Simulation summary

When I4/mcm Ta2B(001) on Fm-3m NiO(100) is calculated with r2SCAN+rVV10 with HSE06 band edges (remark: this method failed a lab check: a barrier's change between two metals on one substrate), the Schottky barrier height for electrons is 1.96 eV and the Schottky barrier height for holes is 2.66 eV.
We ran r2SCAN+rVV10 with HSE06 band edges on TaB$_2$(10$\bar{1}$2) deposited on Cu$_2$ZnSiS$_4$(110), lattice match 2 (remark: this method failed a lab check: a barrier's change between two metals on one substrate) and found that its Schottky barrier height for electrons is 1.09 eV and its Schottky barrier height for holes is 1.61 eV.